RaSiN₂ (space group Cmce)
functional: r2SCAN
calculated energy gap: 3.24 eV

orthorhombic SiAs2 (space group Pbam)
functional: HSE06
calculated energy gap: 1.50 eV

AlIr₂O₆ (space group P4₂/mnm)
functional: r2SCAN
calculated energy gap: 0.00 eV

Ga2GeS (space group I-42d)
functional: GW (G₀W₀@HSE06)
calculated energy gap: 1.79 eV

ordered CdTe₀.₂S₀.₈ (space group I4̄m2)
functional: HSE06
calculated energy gap: 1.38 eV
experiment: CdTe0.2S0.8 (alloy, wurtzite, P63mc): optical gap 2.0 eV (film, direct allowed transition, optical transmission)

KZnSb (space group P6₃/mmc)
functional: r2SCAN
calculated energy gap: 1.02 eV

MgMnTi₂O₆ (space group R3)
functional: HSE06
calculated energy gap: 3.67 eV

MgGaF5 (space group C2/c)
functional: HSE06
calculated energy gap: 8.21 eV

Zn₃(AsO₄)₂·4H₂O (space group P1̄)
functional: HSE06
calculated energy gap: 5.25 eV

ZnInAsTe (space group R3m)
functional: HSE06
calculated energy gap: 1.02 eV

KCa₅Mg₅AlSi₁₂O₃₆ (space group C2)
functional: HSE06
calculated energy gap: 6.96 eV

As₂TeS₂ (space group C2)
functional: HSE06
calculated energy gap: 1.64 eV

RbCaI3 (space group Pnma)
functional: HSE06
calculated energy gap: 4.64 eV

tetragonal SrHfO₃ (space group I4/mcm)
functional: HSE06
calculated energy gap: 5.72 eV
experiment: SrHfO3 (cubic perovskite, Pm-3m): band gap 6.1 eV

InNbO₃ (space group R3̄)
functional: HSE06
calculated energy gap: 1.53 eV

Er4CuS3 (space group Cmmm)
functional: r2SCAN
remark: 4f levels left out
calculated energy gap: 0.00 eV